DFT results

When monoclinic TaPt$_{3}$(0 0 1) (P2$_{1}$/m) is calculated with r2SCAN, the E$_{surf}$ is 2.0 J/m^2.
When tetragonal AgSn$_{2}$Te$_{3}$(1 1 1) (P4/mmm) is calculated with r2SCAN, the E$_{surf}$ is 0.3 J/m^2.